1. Er$_2$CdS$_4$ spinel: HSE06 (remark: 4f levels left out) computed band gap 2.0 eV [lab value: band gap = 1.8 eV (spinel)]
2. trigonal Ba$_2$H$_3$I (P-3m1, no. 164): r2SCAN computed band gap 2.7 eV
3. cubic Ac$_2$Sn$_2$O$_7$ (Fd-3m, no. 227): r2SCAN net magnetic moment μ 0.0 μ_B/atom
4. 10^19.3 cm⁻³ Si in AlGaN with 33% Al, grown at 1200 °C and Δμ(N) = −1 eV: HSE (32% exact exchange) defect energies with charge neutrality log10 electron carrier concentration (cm^-3) 19.24, log₁₀ of the total cation-vacancy density in cm⁻³, isolated plus complexed 17.89, supersaturation μ − μ$_{sat}$ of the donor species 0.387 eV
5. surface composed of H–Si–NH–Si–Cl dimers: Quantum ESPRESSO (PBE, equivalent core) Si 2p XPS shift of the right-hand atom 1.47 eV
6. monoclinic Ba$_2$Bi$_2$O$_5$ (P2$_1$/c, no. 14): r²SCAN+rVV10 formation enthalpy -2.2 eV per atom
7. orthorhombic BaY$_2$Se$_4$ (Pnma, no. 62): HSE06 computed band gap 2.2 eV
8. Ba4Al5 (P-3m1): r2SCAN computed band gap 0.0 eV
9. cubic Cu$_4$TiS$_4$ (P-43m, no. 215), (100) slab: HSE06, with the vacuum from r²SCAN+rVV10 E$_{vac}$ − E$_{VBM}$ (HSE06) 5.72 eV, E$_{vac}$ − E$_{CBM}$ (HSE06, most stable face) 3.24 eV
10. triclinic KBaScGe$_2$O$_7$ (P-1, no. 2): r²SCAN with spin-orbit coupling, ΔSCF scaled to measurement Pb²⁺ A-band absorption energy 5.01 eV
11. monoclinic HfZrO$_2$(TeO$_3$)$_2$ (P2$_1$, no. 4): r²SCAN+D4 formation enthalpy -2.4 eV per atom
12. orthorhombic Ca$_2$Si (Pnma, no. 62): r2SCAN ε$_∞$ (r2SCAN) 12.65